| Compound | Space group | Method | Result |
|---|---|---|---|
| La3Cu4Al2 | C2/m | r2SCAN meta-GGA | mean Bader basin volume (La) 24.7 Å³; mean Bader basin volume (Cu) 20.8 Å³; mean Bader basin volume (Al) 17.2 Å³ |
| Y4SiTe2Se | P2/m | r2SCAN+rVV10 | mean Bader charge (Y) 1.69 e; mean Bader charge (Si) -2.27 e; mean Bader charge (Te) -1.45 e; mean Bader charge (Se) -1.62 e |
| Y5PSe4 | I4/mmm | r2SCAN meta-GGA | bulk modulus 84 GPa |
| Rh2Zn11 | I-43m | r2SCAN meta-GGA | mean Bader basin volume (Rh) 17.5 Å³; mean Bader basin volume (Zn) 13.3 Å³ |
| Mg2Pd5Cu | Pbam | r2SCAN meta-GGA | electrons per atom (filled shells, Pd 4d) 9.6; band centre from the Fermi level (filled shells, Pd 4d) -2.53 eV; electrons per atom (filled shells, Cu 3d) 9.8; band centre from the Fermi level (filled shells, Cu 3d) -2.06 eV |
| cobalt chromium telluride (CoCrTe2) | P21/c | r2SCAN+rVV10 | sizes of spin moments (with spin-orbit coupling, Co) 1.88 μB; sizes of spin moments (with spin-orbit coupling, Cr) 3.34 μB; sizes of spin moments (with spin-orbit coupling, Te) 0.16 μB |
| NiZr4(PO4)6 | Pc | r2SCAN+U | electrons per atom (filled shells, O 2p) 5.0; band centre from the valence band top (filled shells, O 2p) -2.72 eV |
| CoTi2O5 | C2/c | HSE06 hybrid DFT | sizes of the largest moments within atomic spheres (Co) 2.63 μB |
| hafnium nitride (Hf5N4) | R-3m | r2SCAN meta-GGA | colour CIELAB (L*) 86; colour CIELAB (a*) 0.00; colour CIELAB (b*) 7; colour CIELAB (C*) 7 |
| chromium iridium phosphide (CrIrP) | Pnma | r2SCAN meta-GGA | field gradient Vzz (Cr) -1.80 ×10²¹ V/m²; field gradient's asymmetry (Cr) 0.83; quadrupole coupling size (Cr) 6.53 MHz; highest NQR line (Cr) 3.62 MHz; field gradient Vzz (P) 2.31 ×10²¹ V/m²; field gradient's asymmetry (P) 0.72 |
| BaSnPoO6 | P312 | r2SCAN meta-GGA | electron mass (in the ab plane) 0.57 m_e; electron mass (along c) 0.80 m_e |
| Y6C2PSe3 | C2/m | r2SCAN meta-GGA | wavelength (dip in reflectance) 410 nm; reflectance (dip in reflectance) 26 % |